DFT results

B3 ZnO ([110] axis strained by -2.4%, remaining dimensions unchanged) was studied in optB86b-vdW, where its lowest zone-center optical phonon frequency (negative if imaginary) equals 391.0 cm-1.
Cu1 Ga1 Hg2 S3 Se1 (space group P1) was studied in HSE06, where its electron effective mass equals 0.10 mₑ.
Within LDA, Ba4N2HI (space group R-3m) (remark: doubtful: it includes the strain energy of another functional's geometry) is found to have a formation energy per atom of -1.0 eV per atom.
Within LDA, Cd4 Pb1 Se5 (space group Imm2) (remark: doubtful: it includes the strain energy of another functional's geometry) is found to have a formation energy per atom of -0.4 eV per atom.
In4N2PAs (space group P3m1) was studied in MS1, where its DOS near E$_F$ (about ±0.2 eV) equals 0.092 states/eV per atom.
Ba1 In2 O4 (space group Fd$\bar{3}$m) was studied in GGA-PBEsol (remark: doubtful), where its harmonic mean of the directional hole effective masses equals 4.742 mₑ.
Within GGA-PBEsol, Cd1 O4 Zn3 (space group Pmm2) is found to have a bulk modulus of 133 GPa.
Within HISS+SOC, CaAu5 (space group F-43m) is found to have a mean atomic volume of 20 A^3/atom.